Calculated properties

r²SCAN gives orthorhombic perovskite PrRhO3 an elastic constant C11 of 272 GPa, an elastic constant C12 of 138 GPa, an elastic constant C13 of 191 GPa, an elastic constant C22 of 348 GPa, an elastic constant C23 of 134 GPa and an elastic constant C33 of 244 GPa.
r²SCAN+U gives Na2RaCoV2O8 [P-3] an average electron effective mass of 3.00 mₑ.
r²SCAN+rVV10 predicts that Rb3UPu3S8 [R-3m] has a ⟨q_Bader⟩(Rb) of 0.81 e, a ⟨q_Bader⟩(U) of 2.11 e, a ⟨q_Bader⟩(Pu) of 1.83 e and a ⟨q_Bader⟩(S) of -1.25 e.
r²SCAN predicts that LiGeNbO5 [Pnma] has an electron occupation of the 2p subshell per oxygen atom of 5.0 and a DOS-weighted average of E − E_VBM over occupied O 2p states of -2.11 eV.
r²SCAN+rVV10 gives Cs2SeBr4Cl2 [I4/mmm] an energy above the ground-state hull of 4 meV/atom, a cohesion energy of 2.64 eV atom⁻¹ and a crystallographic density Dx of 4.17 g/cm³.
r²SCAN+rVV10 gives C2H8ONI [P-1] an electron effective mass at 14° from the b axis of 0.53 mₑ, an electron mass in a direction 30° away from the perpendicular to the b–c plane of 0.57 mₑ and an electron effective mass along a direction 16° from the reciprocal axis c* of 1.1 mₑ.
r²SCAN gives Pd7Ge2Te [I4/mmm] an electron occupation of the 5s subshell per tellurium atom of 1.8, a normalized first moment of the occupied Te 5s projected density of states about EF of -12.21 eV, an electron occupation of the 5p subshell per tellurium atom of 4.0 and a normalized first moment of the occupied Te 5p projected density of states about EF of -4.73 eV.
r²SCAN gives Ag3Sc3TiSe8 [R-3m] a rigidity modulus of 15.7 GPa, a Young's modulus E of 43.3 GPa, a Poisson's ratio ν of 0.38, a crystallographic density Dx of 5.49 g/cm³, a bulk modulus under hydrostatic loading of 58.4 GPa and a universal anisotropy index (5G_V/GR + KV/KR − 6) of 5.9.
r²SCAN+rVV10 predicts that C10H14N2O4S [P-1] has an elastic constant C24 of -3.5 GPa, an elastic constant C25 of -2.5 GPa, an elastic constant C26 of 6.3 GPa, an elastic constant C34 of -4.2 GPa, an elastic constant C35 of 3.2 GPa and an elastic constant C36 of -3.5 GPa.
r²SCAN gives LuPdZn [P-62m] a formation energy of -0.75 eV atom⁻¹.
r²SCAN predicts that Ti2TaAg [P4/mmm] has a magnitude of CQ(Ta) of 248 MHz, a highest Ta NQR frequency of 53.1 MHz, an Ag-site Vzz of -5.67 ×10²¹ V/m² and an electric field gradient asymmetry η at the silver nucleus of 0.00.
r²SCAN shifted to the HSE06 gap predicts that TlIrP2S7 [C2] has a static refractive index n(0) of 2.48, a high-frequency dielectric constant of 6.16, a refractive index at 589 nm of 2.65, a Δn (long-wavelength limit) of 0.259, a refractive-index anisotropy at 589 nm of 0.333 and an Abbe's number of 10.
r²SCAN gives BaIr2Zn [R3m] a ρλ along the worst axis of 112 ×10⁻¹⁶ Ω m² and a current spin polarisation P of 4 %.
r²SCAN+U+rVV10 shifted to the HSE06 gap predicts that VOBr2 [Immm] has an a-axis refractive index at 589 nm of 4.25, a refractive index along the b axis at 589 nm of 2.40 and a refractive index nc at 589 nm of 2.81.
r²SCAN+rVV10 gives K2MgSnS4 [I-4] an electron occupation of the 3p subshell per potassium atom of 6.0, a DOS-weighted average of E − E_VBM over occupied K 3p states of -12.57 eV, an electron occupation of the 5s subshell per tin atom of 1.1, a DOS-weighted average of E − E_VBM over occupied Sn 5s states of -7.70 eV, an electron occupation of the 5p subshell per tin atom of 2.0 and an electron occupation of the 3p subshell per sulfur atom of 5.0.
r²SCAN gives Ba2GaSi3 [Fmmm] a theoretical electronic band gap of 0.00 eV.